At the r2SCAN+rVV10//rev-vdW-DF2 level, SiH2Cl* on Si-terminated NbSi2(10-12) precovered by CH3O* at 7.8 nm⁻² (slab cell with a surface area of 1.53 nm²) (remark: the same calculation in rev-vdW-DF2 missed its lab check on clean surfaces; the surface itself rearranges) shows a formation energy (against SiH4(g), HCl(g) and H2(g)) of -0.94 eV and a change in adsorption energy from the clean surface (positive if weaker) of 0.91 eV.

According to PBEsol ΔSCF on r2SCAN+rVV10 geometries, a C atom (bonded to H, O and 2 C) of intact adsorbed AlMe2(OiPr) on pristine (-111) facet of m-ZrO2 (adsorbate coverage of 0.75 per nm²) (remark: its lab check passed, but had no case like this) has a core-level C 1s binding energy (from the vacuum level of the adsorbate-free surface, calibrated to one measured line) of 291.56 eV.